Q: What does hybrid DFT (HSE06) give for a (10-1)-oriented surface of monoclinic Na2MnN4H8 in P2_1/c (H termination above H and Mn, from the bulk band edges)?
A: The ionization energy is 4.00 eV.

Task: estimate the r²SCAN+rVV10 result for a (0001)-oriented surface of trigonal Ge2Sb2Se5 in P-3m1 (Se termination above Sb, from the bulk band edges).
Answer: ionization energy 4.89 eV